Compound & Case & Method & Remark & E$_{ads}$ of the molecule (negative = bound) [eV] \\
\hline
clean (111) surface of copper & tricarbonyl(trimethylenemethane)ruthenium adsorbed on a full inhibitor layer of diethyl sulfide (bound by Et2S → C4H9S* + ½ H2; 2.7 per nm²), 1.48 nm² supercell & optB88-vdW//r²SCAN+rVV10 & not checked against measurements & -0.50 \\